- orthorhombic EuPdPt intermetallic in Imma: r2SCAN largest atomic magnetic moment 6.84 Bohr magnetons, saturation magnetic polarisation J<sub>s</sub> 1.41 T, absolute value of the spin polarization at E<sub>F</sub> 56 %, energy of the lowest non-ferromagnetic order relative to the ferromagnetic state 33 meV per magnetic atom
- GdBiSe3 in R3m: r2SCAN+rVV10 largest atomic magnetic moment 6.98 Bohr magnetons, saturation magnetic polarisation J<sub>s</sub> 0.00 T, energy of the lowest non-ferromagnetic order relative to the ferromagnetic state -1 meV per magnetic atom
- MnSc2O4 in Fd-3m: r2SCAN+U largest atomic magnetic moment 4.13 Bohr magnetons, saturation magnetic polarisation J<sub>s</sub> 0.00 T, energy of the lowest non-ferromagnetic order relative to the ferromagnetic state -6 meV per magnetic atom
- monoclinic cobalt trifluoride in C2/m: r2SCAN+U largest atomic magnetic moment 3.15 Bohr magnetons, saturation magnetic polarisation J<sub>s</sub> 0.00 T, energy of the lowest non-ferromagnetic order relative to the ferromagnetic state -158 meV per magnetic atom; vs experiment: CoF3 (rhombohedral VF3 type, R-3c): ordered moment 4.4 μB (for Co, neutron diffraction)
- tetragonal nickel cobalt oxide (Ni<sub>4</sub>CoO<sub>5</sub>) in I4/m: r2SCAN+U largest atomic magnetic moment 2.57 Bohr magnetons, saturation magnetic polarisation J<sub>s</sub> 0.00 T, energy of the lowest non-ferromagnetic order relative to the ferromagnetic state -100 meV per magnetic atom
- orthorhombic rubidium copper fluoride (RbCu<sub>2</sub>F<sub>5</sub>) in Pmc2<sub>1</sub>: r2SCAN largest atomic magnetic moment 0.72 Bohr magnetons, saturation magnetic polarisation J<sub>s</sub> 0.00 T, energy of the lowest non-ferromagnetic order relative to the ferromagnetic state -75 meV per magnetic atom
- orthorhombic rubidium manganese chloride (Rb<sub>2</sub>Mn<sub>3</sub>Cl<sub>12</sub>) in Fmmm: PBE largest atomic magnetic moment 3.23 Bohr magnetons, saturation magnetic polarisation J<sub>s</sub> 0.27 T, absolute value of the spin polarization at E<sub>F</sub> 100 %, energy of the lowest non-ferromagnetic order relative to the ferromagnetic state 56 meV per magnetic atom
- trigonal potassium iron oxide (K<sub>2</sub>Fe<sub>4</sub>O<sub>7</sub>) in P-31m: r2SCAN+rVV10 largest atomic magnetic moment 3.84 Bohr magnetons, saturation magnetic polarisation J<sub>s</sub> 0.00 T, energy of the lowest non-ferromagnetic order relative to the ferromagnetic state -401 meV per magnetic atom
- hexagonal Ni<sub>9</sub>Fe<sub>3</sub>Li<sub>2</sub>SiP<sub>6</sub> in P-6: r2SCAN largest atomic magnetic moment 2.36 Bohr magnetons, saturation magnetic polarisation J<sub>s</sub> 0.30 T, absolute value of the spin polarization at E<sub>F</sub> 20 %, energy of the lowest non-ferromagnetic order relative to the ferromagnetic state 6 meV per magnetic atom
- tetragonal cerium rhodium silicide (CeRh<sub>2</sub>Si<sub>2</sub>) in I4/mmm: PBE largest atomic magnetic moment 0.52 Bohr magnetons, saturation magnetic polarisation J<sub>s</sub> 0.08 T, absolute value of the spin polarization at E<sub>F</sub> 37 %, energy of the lowest non-ferromagnetic order relative to the ferromagnetic state 6 meV per magnetic atom; vs experiment: ordered moment 1.5 μB (for Ce, elastic neutron scattering)
- CuFeSe2 in P-42m: r2SCAN largest atomic magnetic moment 3.29 Bohr magnetons, saturation magnetic polarisation J<sub>s</sub> 0.00 T, energy of the lowest non-ferromagnetic order relative to the ferromagnetic state -374.5 meV per magnetic atom
- tetragonal yttrium germanide (Y<sub>3</sub>Ge<sub>2</sub>) in P4/mbm: r2SCAN largest atomic magnetic moment 0.11 Bohr magnetons, saturation magnetic polarisation J<sub>s</sub> 0.06 T, absolute value of the spin polarization at E<sub>F</sub> 1 %, energy of the lowest non-ferromagnetic order relative to the ferromagnetic state 4 meV per magnetic atom